Calculated properties

ZrBeGe (space group P6<sub>3</sub>/mmc, hexagonal) was studied in r²SCAN, where its principal component of the electric field gradient at the zirconium site equals -0.15 ×10²¹ V/m², its EFG asymmetry parameter η at the Zr site equals 0.00, its Zr quadrupolar coupling magnitude equals 0.627 MHz, its position of the highest-frequency peak in the zirconium NQR spectrum equals 0.188 MHz, its principal component of the electric field gradient at the beryllium site equals -0.09 ×10²¹ V/m² and its EFG asymmetry parameter η at the Be site equals 0.00.
Within r2SCAN+rVV10, CsCeCuI6 (space group C2) is found to have a principal component of the electric field gradient at the cesium site of -2.47 ×10²¹ V/m², an EFG asymmetry parameter η at the Cs site of 0.97, a Cs quadrupolar coupling magnitude of 0.205 MHz, a position of the highest-frequency peak in the cesium NQR spectrum of 0.039 MHz, a principal component of the electric field gradient at the copper site of 1.39 ×10²¹ V/m² and an EFG asymmetry parameter η at the Cu site of 0.64.